Compound	Space group	Case	Method	Result	experimental value
rock-salt YAs(001)	Fm-3m, no. 225	thickness t = 14.6 Å	PBE	work function 4.02 eV	-
hcp Cu(0001)	P63/mmc, no. 194	thickness t = 4.1 Å	MEAM (force field)	surface formation energy 1.13 J/m^2	Cu (Fm-3m): mean surface energy = 1.78 J/m²
beta-InGaO3(100)	-	thickness t = 12.7 Å	HSE06@PBE	electron affinity χ 4.54 eV	-
orthorhombic PtNiGe2(100)	Pmn21, no. 31	thickness t = 7.2 Å	r2SCAN+rVV10	density of states within about 0.2 eV of the Fermi energy 0.470 states/eV per atom	-
Cd3F2Br4	I4/mmm	(100) surface, 8.1 Å film	PBE+D4	calculated minimum direct energy gap 2.383 eV	-
orthorhombic TaNb5P6	Imm2, no. 44	-	PET-MAD-S 1.6 (machine-learned potential)	K_0 170 GPa	-
rhombohedral SnZnTe2	R3m, no. 160	point defect Hg(Zn), site fraction 1/7	PBE+D3	substitution energy E_sub 0.67 eV	-
trigonal Co2Cu	P-3m1, no. 164	-	MACE-MPA-0 (machine-learned potential)	polycrystalline shear modulus in the Voigt-Reuss-Hill approximation 87.34 GPa; E_Hill 224.9 GPa; C11 323.9 GPa; C12 129.1 GPa; C13 86.01 GPa; C33 338.5 GPa	-